{"compound": "aluminium (Al)", "space_group": "No. 139", "method": "GGA-PBE", "density of states within about 0.4 eV of the Fermi level [states/eV per atom]": 0.396}
{"compound": "In₂TeSe", "space_group": "No. 160", "system": "ultrathin sheet, layer number N = 1", "method": "PBEsol+D3(BJ)", "remark": "doubtful", "electron affinity [eV]": 4.13}